DFT results

RPBE gives an isolated Rh adatom at an W-alloyed A-type step edge on Rh(111) (W in alternate edge sites) (remark: the added element's arrangement is assumed) an energy at the step's foot relative to the terrace of -1.428 eV.